First-principles data

InGaZnO4 (amorphous, low density, 5.53 g/cm³), Ga atom (bonded to 4 O; 2.49 Å from the defect) at interstitial H (charge +1; as a hydroxyl; nearest metals Ga at 2.4 Å, Ga at 2.5 Å, In at 2.7 Å, Ga at 2.8 Å and In at 3.5 Å)
functional: HSE06 on r2SCAN geometries
remark: such values missed their lab check; a learned potential made the glass
quadrupole interaction constant C_Q of the ⁷¹Ga nucleus: -23.7 MHz